Computed values

alpha-Al2O3 (R-3c), Na on Al's site, charge -1, spin 1/2, about C1 symmetry, nucleus: Al with 6 O at 1.86 to 1.97 Å, 2.92 Å from the atom with the most spin by DD-PBE0 on HSE06 geometries => ²⁷Al quadrupolar coupling constant 1.33 MHz, site spin magnetisation (Voronoi-cell integration) -0.003 electrons
2H-WSe2 (space group P63/mmc) with Hf replacing 4.17% of the W atoms (6.7×10²⁰ cm⁻³), layered crystal in bulk form, neutral dopant superlattice, r2SCAN+rVV10 cell parameters of the undoped host, SOC excluded by r2SCAN on r2SCAN+rVV10 geometries (remark: not checked against measurements) => ΔE_VBM (doped minus undoped, host cores aligned) 0.128 eV, Bloch character retained by the valence band edge 86 %, fraction of the valence band edge state on hafnium 3.8 %, ΔE_CBM (doped minus undoped, host cores aligned) 0.049 eV, conduction-band-edge spectral weight after doping 95 %, hafnium character of the conduction band edge 0.4 %
orthorhombic TiSi2 (No. 63), (001) face, C49 structure, axes a < c < b, 17.8 Å slab, relaxed in the 1×1 cell, cut between atomic planes 1.78 Å apart, with Ti and Si outermost on both sides, for the Ti atom 1.87 Å below the outermost atom by DFT (r2SCAN) => out-of-plane displacement Δz from the bulk site (positive outward) 0.02 Å, lateral displacement relative to the bulk-terminated position 0.03 Å, net Bader charge 1.25 e, nearest Ti–Si separation 2.579 Å
amorphous gallium-zinc oxide (1:1 Ga:Zn), O atom (bonded to 1 Ga and 3 Zn; 3.19 Å from the defect) at an O vacancy (charge +2; the missing O was bonded to 2 Ga and 1 Zn; nearest metals Ga at 2.0 Å, Ga at 2.4 Å, Zn at 2.7 Å, Ga at 3.5 Å and Ga at 3.7 Å) by DFT (r2SCAN) (remark: such values missed their lab check; a learned potential made the glass) => oxygen-17 quadrupolar coupling C_Q 3.51 MHz, EFG tensor asymmetry 0.52
cubic ZnTe, Co atom occupying a Zn lattice site (Co_Zn), lowest formation energy configuration for each q by hybrid DFT (HSE06) (remark: not checked against measurements) => relaxation volume in charge state -1 with the Fermi level at the valence band maximum -6.4 Å³, trace of the relaxation volume tensor for q = -1, E_F at the CBM -23.9 Å³, strain derivative of the defect formation energy, dE_f/dε, for biaxial tension in the (001) plane, q = -1, E_F at the VBM 18 meV/%, dE_f/dε for uniaxial stress ∥ [110] (ε > 0 in tension, q = -1, E_F = E_VBM, min. over orientations) 3 meV/%, formation energy change per unit tensile strain under [110] uniaxial stress, highest value over orientations, q = -1, E_F at the valence band maximum 14 meV/%
OH-terminated m-ZrO2(-111) (4.5 bridging OH nm⁻²), C atom (bonded to 2 H, C and Al; C-C 1.53 Å, C-Al 2.01 Å) of intact adsorbed AlEt3, adsorbate coverage of 0.75 per nm² by PBEsol ΔSCF on r2SCAN+rVV10 geometries (remark: its lab check passed, but had no case like this; a bond of the surface opens) => C 1s binding energy (referenced to the vacuum level of the adsorbate-free surface, calibrated to one measured line) 287.82 eV
SiH3SiH2SiH2 adsorbed on Si-terminated NbSi2(10-12) precovered with 5.2 I per nm², 1.53 nm² cell by r2SCAN+rVV10//rev-vdW-DF2 (remark: the same calculation in rev-vdW-DF2 missed its lab check on clean surfaces; the layer rearranges into a higher form than its reference, and a lower one may exist) => reaction energy of formation from gaseous SiH4 and gaseous H2 -0.73 eV
orthorhombic Mo2C (No. 60), Fe diffusion by exchange with a vacancy, Mo-site substitution plus Mo vacancy, a < c < b cell convention by DFT (r2SCAN) (remark: not checked against measurements) => E_b(solute–vacancy), with E_b > 0 for attraction 0.21 eV
pristine Cu(100), ordered monolayer of the carboxylic acid C8H8O2 (R-COOH → RCOO* + ½ H2, R = benzyl), 3.94 molecules/nm², 2 per cell by r2SCAN+rVV10 on rev-vdW-DF2 geometries (remark: this kind of calculation missed its lab check; such changes were mostly too negative) => change in work function after coating (Δφ) -0.67 eV
N2 on Mo(110) with 3.6 preadsorbed PF3 per nm², in-plane cell area 1.12 nm² by rev-vdW-DF2 => d_min(N–Mo), adsorbate N to surface Mo 2.05 Å, N–N bond length in the adsorbate 1.31 Å
H2 adsorbed on the H-precovered (13.8 nm⁻²), Al/Rh-terminated RhAl(110) surface, in-plane cell area 1.01 nm² by optB88-vdW//rev-vdW-DF2 (remark: a rough estimate, and no saddle) => energy barrier for the molecule to penetrate the adlayer, relative to the gas phase 0.27 eV
single Ta adatom at a triangular-microfacet step edge (B step) on the (0001) face of Hf by transition-state theory on r2SCAN+rVV10 with PBEsol's prefactor (remark: this method missed its lab check on barriers; the adatom is metastable, as it's lower once it enters or rearranges the surface; the slab's magnetism may be an artefact; the prefactor is assumed, and may be tenfold off; only a scale, as the barrier is under 3 kT) => step-edge exchange rate per path for adatom descent at 400 °C 1e+11 s⁻¹
amorphous Zr2Al2O7, one H2 molecule by transition-state theory on rev-vdW-DF2 on r2SCAN+rVV10 geometries (remark: not checked against measurements; a learned potential made the glass; for the intact gas, which may also react with the glass; uncertain by an order of magnitude or more; a real film may be far more permeable; in some cells one of the path's saddles is unconfirmed, so the barrier may be too low, or a lower path may be missing, or the gas reacts beyond the saddle, or the gas only turns or shifts at the saddle) => base-10 logarithm of the dilute-gas permeability P in mol/(m s Pa) at 25 °C, median across 5 cells -55.9, base-10 logarithm of the dilute-gas permeability P in mol/(m s Pa) at 200 °C, median across 5 cells -40.3, base-10 logarithm of the dilute-gas permeability P in mol/(m s Pa) at 400 °C, median across 5 cells -32.4
freestanding ZrO2 membrane with (101) faces and 6 cation layers, derived from the tetragonal P42/nmc polymorph, indexed with a 3.6 × 3.6 × 5.2 Å unit cell, 1×2 lateral cell, unpassivated faces, 2 La at Zr sites plus 1 vacant O site per 91 Å² cell, dopants in the innermost layers by one-shot HSE06 on r2SCAN+rVV10 orbitals and geometries (remark: not checked against measurements; the doped film is only metastable; the k-mesh can miss a band edge) => ionisation energy on the higher-vacuum-level side 8.01 eV, ionization energy (IE) on the side with the lower vacuum energy 7.89 eV, electron affinity χ on the side with the higher vacuum level 2.39 eV, χ (surface with lower E_vac) 2.27 eV, calculated bandgap energy (counting any surface states) 5.62 eV
wurtzite AlN (No. 186), Ag atom occupying an Al lattice site (Ag_Al), charge -1, spin 1/2, about C3v symmetry, nucleus: N with 3 Al at 1.81 to 1.84 Å and 1 Ag at 2.18 Å, 3.49 Å from the atom with the most spin, mean of 3 alike by DD-PBE0 on HSE06 geometries => ¹⁴N isotropic hyperfine coupling constant 3.03 MHz, ¹⁴N anisotropic hyperfine constant b (A∥ = a + 2b) 3.51 MHz, e²Qq/h (¹⁴N) 1.02 MHz, site spin magnetisation (Voronoi-cell integration) 0.065 electrons
amorphous indium-zinc oxide (1:2 In:Zn), In atom (bonded to 6 O; 3.90 Å from the defect) at interstitial H (charge -1; as H on metal; nearest metals Zn at 1.6 Å, In at 1.9 Å, Zn at 2.1 Å, Zn at 2.6 Å and Zn at 3.2 Å) by HSE06 on r2SCAN geometries (remark: such values missed their lab check, which had only other elements; a learned potential made the glass; usually not the lowest form at this charge) => nuclear quadrupole interaction constant C_Q(¹¹⁵In) 176 MHz
bilayer of GaSe-type Ga2SeTe (Te-Ga-Ga-Se from the bottom) on SnSe2 in AbC AccA stacking, sites labeled bottom to top, uppercase for anions and lowercase for cations, strained to the same lattice parameter by DFT (LDA) (remark: not checked against measurements; rough, as the gap is nearly or fully closed; a negative gap means that bands overlap) => calculated bandgap energy -0.01 eV
hexagonal TaSi2 (No. 180), Fe diffusion by exchange with a vacancy, replacing tantalum, with a tantalum-site vacancy as its partner by RPBE on r2SCAN geometries => magnetic moment of Fe at the transition state 0.28 Bohr magnetons
zircon-type HfSiO4, Al atom occupying a Si lattice site next to a P atom occupying a Si lattice site (Al_Si–P_Si), lowest formation energy configuration for each q by DFT (r2SCAN) (remark: not checked against measurements) => relaxation volume in charge state 0 2.8 Å³, slope of the defect formation energy versus biaxial strain in the (001) plane (tensile positive) for charge state 0 -33 meV/%, ∂E_form/∂ε for [100] uniaxial loading with free lateral relaxation, tensile strain positive, charge 0 -15 meV/%
β-Ga2O3, Be atom occupying a Ga lattice site next to an O vacancy (Be_Ga–V_O), Ga site with 6 O neighbours at a mean 2.00 Å and O site with 3 Ga neighbours at a mean 1.87 Å, magnetic moment 1 μ_B at q = 0 and 0 μ_B at q = -1, metastable configuration at q = 0 by HISS (remark: one charge is never the lowest (negative U); the host also self-traps holes; such barriers missed their lab check, and real ones can be far lower) => E_b,p (classical, CC diagram, q = -1 before capture) 0.66 eV, nonradiative hole capture barrier in the Marcus approximation, charge state -1 before capture 0.38 eV
Si32C16O48H32 supercell representing OSG (SiCOH) with one CH2 bridge per three oxygen bridges, reaction Si-C + H2S → Si-SH + H-C of one molecule with one Si-C bond, at one 1.85 Å Si–C linkage selected for a low-energy saddle point, target Si bonded to 2 O and 2 C, leaving C to 2 H and 2 Si, with Si–C–X angles of 106°, 111° and 114° by r2SCAN+rVV10 (remark: this method missed its lab check on reaction energies; the glass is a bond-switching model) => reaction free energy (25 °C, 1 bar of each gas) 0.93 eV, reaction free energy (400 °C, 1 bar of each gas) 1.49 eV, reaction free energy (900 °C, 1 bar of each gas) 2.19 eV
O/Rh(111) at 0.25 ML coverage by DFT-PBEsol (remark: the added element's arrangement is assumed) => d-band center of surface-layer Rh relative to the Fermi level -1.96 eV
amorphous indium-gallium oxide (2:1 In:Ga), Ga atom (bonded to 5 O; to 6 O without the defect; 1.90 Å from the defect) at an O vacancy (charge 0; the missing O was bonded to 2 In and 1 Ga; nearest metals In at 1.7 Å, Ga at 1.9 Å, In at 2.4 Å, In at 3.4 Å and In at 3.4 Å) by LAK on r2SCAN geometries (remark: such values missed their lab check; a learned potential made the glass; it may ionize in a larger cell) => ⁷¹Ga C_Q -7.7 MHz
bare Si0.5Ge0.5(100) with buckled dimers (p(2×2)), etch step (*Ge)2(*SiCl)GeCl → (*Ge)2GeCl2 + *Si (Cl moving from its neighbour; once the site has reacted with 1 Cl2), simulation cell of 1.22 nm² by r2SCAN+rVV10 (remark: its k-points omit Γ, so the gap may be too wide; one random arrangement of the alloy) => calculated band gap of the thin slab before the reaction step, including surface states 0.67 eV, calculated energy gap E_g of the thin slab with its surface states at the transition state 0.67 eV